DFT results

When the Langmuir–Hinshelwood step MoO$_2$F$_2$* + H* → MoO$_2$F* + HF* on the (110) surface of Mo precovered with 10.7 H per nm² (surface cell area 1.12 nm²) is calculated with optB88-vdW//rev-vdW-DF2 (remark: the same calculation in rev-vdW-DF2 missed its lab check on clean surfaces' barriers; the barrier may be too high, as the path starts above the reactants' lowest state; only an estimate, as no saddle converged; the clean surface's value is doubtful), the change in transition-state energy from the clean surface, with both energies relative to the gas is 0.60 eV.
We ran r²SCAN+rVV10//rev-vdW-DF2 on the reaction RuCp2* → Ru(Cp)* + (Cp)* on Ru(0001) precovered with 1.3 (Cp) per nm² (surface cell area 1.59 nm²) (remark: the same calculation in rev-vdW-DF2 missed its lab check on clean surfaces' barriers; DFT didn't follow the whole path; it binds differently on the clean surface; the clean surface's value is doubtful) and found that its change in transition-state energy from the clean surface, with both energies relative to the gas is 0.60 eV.